ZrTiSi2O8 (Pmma), 2 + 2 superlattice by hybrid DFT (HSE06) -> mean distance from Ti to its 8 nearest neighbours 2.122 Å